Simulation summary

| crystal | space group | functional | remark | alloy formation enthalpy from the P-62m parent compounds ScAgSn and ScCdSn [meV atom⁻¹] |
|---|---|---|---|---|
| Ag2 Cd1 Sc3 Sn3 | Amm2 | PBE | doubtful: it includes the strain energy of another functional's geometry | -2.657 |